{"compound": "hexagonal La₂MnSi₃", "space_group": "P6/mmm", "method": "PBE", "net magnetization [μB/atom]": 0.00}
{"compound": "SrLaFe2O6", "space_group": "R32", "method": "HSE06", "net magnetization [μB/atom]": 0.90}
{"compound": "hexagonal ordered Hf₀.₅Ti₀.₅N", "space_group": "P-6m2", "method": "PBE", "net magnetization [μB/atom]": 0.17}
{"compound": "rhombohedral CoNiO₃", "space_group": "R-3", "system": "(0001) plane strained biaxially by -4.5%", "method": "PBE+U", "net magnetization [μB/atom]": 0.60}